First-principles data

Task: estimate the r2SCAN+rVV10 result for the band of the symmetric C-H stretch of CH3 bonded to Al (one mode per cell) at the reacting site before the step Cl* + AlMe2* → AlMe2Cl (earlier: AlMe2Cl monomer dissociates at its bond to Cl) on clean (111) surface of iridium (cell area 1.0 nm²).
Answer: ⟨d⟩ of the stretching bonds 1.094 angstrom and bond-projected interatomic force constant in Cartesian coordinates 30.1 eV/Å²